Computed values

hybrid DFT (HSE06) run on wurtzite ZnO (P63mc), Rh on Zn's site, charge +2, spin 1/2, about Cs symmetry, nucleus: Rh with 5 O at 1.89 to 2.05 Å, part of the defect and with the most spin (remark: transition-metal guests' couplings missed their lab check; the orbital term is left out, and may be large) finished: ¹⁰³Rh principal hyperfine coupling of smallest magnitude = 16.1 MHz, rhodium-103 principal hyperfine constant of middle magnitude = 32.4 MHz, rhodium-103 principal hyperfine constant largest in magnitude = 97.5 MHz, core-polarisation contribution to the isotropic ¹⁰³Rh hyperfine constant = 13.4 MHz